CaAg5In2 (Immm) | r²SCAN | electrons per atom (filled shells, Ag 4d): 9.8 | band centre from the Fermi level (filled shells, Ag 4d): -4.94 eV | electrons per atom (filled shells, In 5s): 1.5 | band centre from the Fermi level (filled shells, In 5s): -5.52 eV | electrons per atom (filled shells, In 5p): 2.6 | band centre from the Fermi level (filled shells, In 5p): -2.49 eV
C13H20N2O5 (C2/c) | r2SCAN+rVV10 | electrons per atom (filled shells, C 2p): 2.7 | band centre from the valence band top (filled shells, C 2p): -4.86 eV | electrons per atom (filled shells, H 1s): 0.7 | band centre from the valence band top (filled shells, H 1s): -5.15 eV | electrons per atom (filled shells, O 2p): 4.5 | band centre from the valence band top (filled shells, O 2p): -3.54 eV